Computed values

## Fe6PdNi5 (No. 65)
EAM (force field) results
remark: without LO-TO splitting
highest zone-center phonon: 286 cm⁻¹

## InAl3B2P6 (No. 1), neutral V_Al defect (site 2 of 3), 24-atom simulation cell, with respect to the elemental phases
WC results
remark: doubtful: it includes the strain energy of another functional's geometry
formation energy: 2.77 eV

## CoAuSn4, slab model of the (10-10) surface, around 8 Å thick, {211} surface in the parent cubic setting, substitutional In on the outermost Sn sites
optB86b-vdW results
remark: doubtful: a label or description may not fit the structure that was computed
work function: 4.39 eV

## TiSn3S8 (No. 12), Cr_Sn defect (site 1 of 2), site fraction 1/6
TM results
remark: doubtful: the moment doesn't fit the electron count, so bands are partly filled on this k-mesh
net spin moment of the cell: 2.447 μB
largest spin moment on one atom: 2.713 μB

## Cs4F3Br (No. 47)
HSE06 results
remark: doubtful
hole mass (harmonic mean over directions): 1.089 m_e

## MgLaRhGe2 (No. 119), (100) surface plane, 10.4 Å thin film
HSE06 results
work function: 3.61 eV

## stannite-type Cu2ZnSnS4
HSE06 results
calculated widest gap near the Fermi level: 1.270 eV
calculated gap between filled and empty levels: 1.270 eV

## U2Co2In (No. 127), Zn_In defect, 25% Zn doping
PBEsol+SOC results
density of states within about 0.4 eV of the Fermi level: 1.876 states/eV per atom

## Nb6PtGe (No. 200), neutral Nb_Pt defect, 32-atom simulation cell, with respect to the elemental phases
PET-OMat-S (machine-learned potential) results
formation energy: 1.97 eV

## NiAgCu2Al6 (Cm), (010) surface, 6.2 Å film
HSE06 results
work function: 4.60 eV

## Ag2Cu7Al3 (Imm2), (010) surface, 11.1 Å film
HSE06 results
remark: doubtful: it includes the strain energy of another functional's geometry
surface energy: 1.58 J/m²

## Pt9CuSn2 (P4/mmm)
r²SCAN results
lattice constant a: 3.976 Å
lattice constant c: 11.90 Å

## Ba2FeCu3Ga10 (No. 8)
GGA-PBEsol results
density: 6.970 g/cm³
mean distance to the nearest neighbour: 2.511 Å
lattice constant a: 10.84 Å
lattice constant b: 7.035 Å
lattice constant c: 8.216 Å
β of the conventional cell: 112.1 °

## KCN (Cc), (010) surface, 10.9 Å film
HSE06 results
electron affinity: 0.53 eV

## Au4SiGeO6 (No. 1)
GGA-PBEsol results
remark: doubtful: two programs disagree under PBEsol
formation energy: -0.89 eV per atom

## Ti6C3S2 (No. 12)
BLYP results
density of states within about 0.4 eV of the Fermi level: 0.581 states/eV per atom

## Ti6Ga2C (No. 225)
HISS results
magnetic moment: 0.71 μB per atom

## ordered Hf0.5Ti0.5S2 (No. 4), (100) surface plane, 11.6 Å thin film
r²SCAN results
electron affinity: 5.55 eV

## NaSe2 (I-42d), Te substituting for Se (4-fold site), 1 in 32
r²SCAN+D3(BJ) results
substitution energy: 0.32 eV

## ordered ScSe0.5S0.5 (No. 160), (11-20) surface plane, 9.1 Å thin film
mTASK results
density of states within about 0.2 eV of the Fermi level: 0.375 states/eV per atom

## TiMoC (No. 160), B_C defect (site 2 of 2), site fraction 1/8
r²SCAN results
substitution energy: 0.70 eV

## Cu2CdGeSeS3 (No. 8)
HSE06 results
remark: doubtful: it includes the strain energy of another functional's geometry
energy of mixing from Cu2CdGeSe4 and Cu2CdGeS4 in the I-42m structure: 4.046 meV/atom

## Cu2ZrSSeTe (No. 12), (001) surface plane, 21.1 Å thin film
HSE06 results
surface energy: 0.32 J/m²

## WAlO4 (Cmmm), Sb substituting for W, 1 in 4
LDA results
remark: doubtful: the average over energy may be far from the value at the Fermi level itself, and can even change the other way
density of states within about 0.4 eV of the Fermi level: 0.250 states/eV per atom

## Al3AsSb2 (No. 119), (100) surface plane, 6.4 Å thin film
HSE06 results
electron affinity: 4.82 eV

## Ni5GeSi (No. 123), Bi_Ge defect, site fraction 1/4
optB88-vdW results
density of states within about 0.4 eV of the Fermi level: 0.405 states/eV per atom

## GaB3N3P (P3m1)
r²SCAN results
formation energy: -0.41 eV per atom

## ZnGa2GeO6 (No. 164), neutral V_O defect (next to 3 Ga), 40-atom simulation cell, with respect to the elemental phases
vdW-DF-cx results
remark: doubtful: it includes the strain energy of another functional's geometry
formation energy: 4.05 eV

## PdAl2 (Fm-3m), Pb substituting for Al, 3.12% Pb
r²SCAN results
remark: doubtful
density of states within about 0.4 eV of the Fermi level: 0.316 states/eV per atom

## TiTaV2Ge2 (No. 99), Pb_Ta defect, site fraction 1/4
r²SCAN+SOC results
density of states within about 0.4 eV of the Fermi level: 0.590 states/eV per atom

## Cd3Zn3S4Te2 (No. 156), neutral V_S defect (site 2 of 4), 36 atoms/cell
GGA-PBEsol results
calculated widest gap near the Fermi level: 0.387 eV
calculated gap between filled and empty levels: 0.387 eV

## ZrGe5N8 (No. 82)
PET-MAD-S 1.6 (machine-learned potential) results
remark: doubtful: the cell is unstable against strain in DFT
shear modulus (Hill average): 48.75 GPa
Young's modulus (Hill average): 134.1 GPa
Poisson's ratio (Hill average): 0.376